Computed values

amorphous indium zinc oxide with an atomic In:Zn ratio of 5:1, O atom (neighbours In at 2.13 Å (which has 5 O), In at 2.16 Å (5 O), In at 2.20 Å (6 O), In at 2.42 Å (6 O); 3.38 Å from the defect) at an O vacancy holding two H (charge 0; as two H on metals; the missing O was bonded to 2 In and 1 Zn; nearest metals Zn at 2.0 Å, In at 2.2 Å, In at 2.5 Å, Zn at 2.7 Å and In at 3.5 Å) / DFT (r2SCAN) (remark: such values missed their lab check; a learned potential made the glass; includes a lasting rearrangement of the glass) / ¹⁷O quadrupole coupling constant (C_Q) -1.92 MHz / asymmetry parameter of the nuclear quadrupole interaction 0.63
monoclinic Ga₂O₃, gallium-site iron complexed with gallium-site zinc, in its lowest form at each charge / DD-r²SCAN (remark: the supercell may bias an open shell's anisotropy; not checked against measurements) / strain derivative of the defect formation energy, dE_f/dε, for biaxial tension in the (001) plane, q = -1, E_F at the VBM -90 meV/% / formation energy change per unit tensile strain under [100] uniaxial stress, q = -1, E_F at the valence band maximum -23 meV/%
pristine (1̄11) facet of m-HfO₂, O atom (bonded to C, and to Hf of the surface; O-C 1.29 Å, O-surface Hf 2.13 Å) of intact adsorbed CoCp(CO)2, coverage 0.76 per nm² / r²SCAN+rVV10 / height h above the top non-H atom of the adsorbate-free slab 1.2 angstrom
monoclinic ZrO₂, zirconium-site cobalt, charge +1, spin 2, about C1 symmetry, nucleus: Co with 6 O at 1.73 to 2.19 Å, part of the defect and with the most spin / r²SCAN on HSE06 geometries (remark: not checked against measurements; a lower, rearranged state exists; the ground state is unsure) / C_Q(⁵⁹Co) 134 MHz
Ga₁/h-BN monolayer (single adatom) / DFT (PBEsol) (remark: the same calculation in r2SCAN+rVV10 missed its lab check on metal adatoms) / adsorption energy referenced to the isolated gas-phase atom (negative if bound) -0.308 eV
amorphous mixed oxide of indium, gallium and zinc in the atomic proportions 3:1:1, O atom (bonded to 2 In and 2 Ga; 3.66 Å from the defect) at an O vacancy with one H 3.6 Å away (charge -1; as H on metal; the missing O was bonded to 3 In; the metals nearest to the vacant site are Ga at 1.7 Å, In at 1.7 Å, In at 2.3 Å, In at 3.1 Å and In at 3.1 Å) / DFT (r2SCAN) (remark: not checked against measurements; a learned potential made the glass; it may ionize in a larger cell; metals trap two of the electrons, and in HSE06 such forms are almost never as stable as charge +1; without the cell's charged background, about 0.2 eV higher per unit of positive charge; with the core hole its sign may differ) / initial-state oxygen 1s core-electron binding energy minus its mean value in the film without defects 0.08 eV / initial-state oxygen 1s core-electron binding energy minus that of the same atom without the defect -0.26 eV
H-covered GaN(000-1), neutral Y atom on Ga's site, H on three top atoms in four, 1.05 nm² cell / RPBE//r²SCAN+rVV10 (remark: r2SCAN+rVV10 missed its lab check; includes a rearrangement of the surface) / energy change on moving the atom from the sixth to the fourth layer -0.15 eV
wurtzite AlN (space group P63mc), Be on Al's site next to Mg on Al's site, in its lowest form at each charge / DFT (r2SCAN) (remark: not checked against measurements) / relaxation volume in charge state 0 3.4 Å^3 / formation energy sensitivity to equibiaxial tensile strain in the (001) plane for the defect with charge 0, ∂E_form/∂ε -38 meV/% / minimum ∂E_form/∂ε over orientations, uniaxial tension along [100] with lateral relaxation, charge state 0 -34 meV/% / dE_f/dε for uniaxial stress ∥ [100] (ε > 0 in tension, q = 0, max. over orientations) 6 meV/%
amorphous SiO₂ with 4.1 OH groups/nm², W atom (in Cl4W; bonded to 4 Cl, and to 2 O of the surface) of the adsorbed product of the step O-H* + O-WCl5* → (O)2WCl4* + HCl (earlier: WCl6 binds at O-H and loses Cl as HCl), coverage 0.69 per nm² / r²SCAN on r²SCAN+rVV10 geometries (remark: one small patch, and a learned potential made the glass; the surface is metastable, as it has a lower form; the product may have lower forms) / ground-state q_Bader(W) 2.75 e
O-site N with added F close to the a-Al₂O₃/a-InGaZnO₄ interface, 0.2 Å into the amorphous InGaZnO4 from interface 1 / TASK (remark: one site in one model; a metastable level in HSE06; the glass itself may hold the carrier; includes a wider rearrangement of the stack; its depth differs with its charge; the same calculation in HSE06 missed its lab check) / thermodynamic transition level ε(+3/+2) relative to the valence band maximum of amorphous InGaZnO₄ 1.89 eV
amorphous indium zinc oxide with an atomic In:Zn ratio of 2:1, O atom (of a hydroxyl; neighbours In at 2.28 Å (which has 6 O), In at 2.36 Å (6 O), In at 2.53 Å (4 O); H at 0.995 Å; 0.99 Å from the defect) at interstitial H (charge -1; as a hydroxyl; nearest metals In at 2.4 Å, In at 2.7 Å, In at 2.7 Å, In at 2.8 Å and Zn at 2.8 Å) / LAK ΔSCF on r²SCAN geometries (remark: a learned potential made the glass; the structure isn't a minimum in HSE06; it may ionize in a larger cell; metals trap two of the electrons, and in HSE06 such forms are almost never as stable as charge +1; without the cell's charged background, about 0.2 eV higher per unit of positive charge) / E_B(O 1s) − ⟨E_B(O 1s, defect-free film)⟩ 0.68 eV
amorphous In-Ga-Zn oxide (In:Ga:Zn = 5:1:6), hydroxyl's H at interstitial H (charge +1) / LAK on r²SCAN geometries (remark: such values missed their lab check, which had only other elements; a learned potential made the glass; some sites aren't minima in HSE06; some sites include a lasting rearrangement of the glass) / absolute ²H quadrupole coupling constant C_Q, averaged over 30 sites 0.238 MHz / smallest absolute ²H quadrupole coupling constant C_Q among 30 sites 0.122 MHz / max. absolute ²H QCC (C_Q, 30 sites) 0.305 MHz / SD (1σ) of abs(C_Q) for ²H over 30 sites 0.053 MHz / site-averaged ²H NMR quadrupolar coupling magnitude C_Q (11 sites whose oxygen is bonded to 2 indium and 1 zinc neighbours) 0.241 MHz / mean ²H abs(C_Q), 7 sites whose O is bonded to 3 In 0.239 MHz
N vacancy near the interface of a Si₃N₄ layer on the polar faces of Al₀.₂₅Ga₀.₇₅N, 3.9 Å into the Al0.25Ga0.75N from interface 1, the metal face, (0001), of Al0.25Ga0.75N against Si3N4, at a site bonded to 4 Ga / hybrid DFT (HSE06) (remark: one site in one model; a metastable level; this method missed its lab check) / thermodynamic transition level ε(+2/+1) relative to the valence band maximum of amorphous Si₃N₄ -0.21 eV / E_c − E(+2/+1), amorphous Si₃N₄ 4.65 eV
Ni(111) with 1.2 F per nm² on its terrace, etch step *Ni + *F → NiF(g) (the Ni is an adatom, and takes F from the terrace), 0.83 nm² cell / r²SCAN+rVV10 / ΔE_ZPE for the activation barrier -0.02 eV
extra O atom at an interstitial site near the amorphous ZrO₂/amorphous SiO₂ interface, 0.8 Å into the amorphous ZrO2 from interface 1, bonded to 2 O at charge +2, bonded to 3 Zr at charge -2 / DFT (r2SCAN) (remark: one site in one model; the defect moves or rebonds away from this site; not converged with the cell's size; its depth differs with its charge; the same calculation in HSE06 missed its lab check) / disproportionation energy U_eff for 2 D^q → D^(q+1) + D^(q−1), q = +1 -0.19 eV / disproportionation energy U_eff for 2 D^q → D^(q+1) + D^(q−1), q = 0 0.86 eV / disproportionation energy U_eff for 2 D^q → D^(q+1) + D^(q−1), q = -1 -0.77 eV
amorphous mixed oxide of indium, gallium and zinc in the atomic proportions 2:1:3, H on metal at an O vacancy holding one H (charge +1) / HSE06 on r²SCAN geometries (remark: such values missed their lab check, which had only other elements; a learned potential made the glass; some sites include a lasting rearrangement of the glass) / absolute ²H quadrupole coupling constant C_Q, averaged over 21 sites 0.052 MHz / smallest absolute ²H quadrupole coupling constant C_Q among 21 sites 0.035 MHz / max. absolute ²H QCC (C_Q, 21 sites) 0.088 MHz / SD (1σ) of abs(C_Q) for ²H over 21 sites 0.014 MHz / mean absolute value of C_Q(H-2) over the 3 sites bonded to 1 Ga plus 1 Zn 0.069 MHz / average of abs(C_Q) for hydrogen-2 over the 6 sites where it is bound to 2 In 0.045 MHz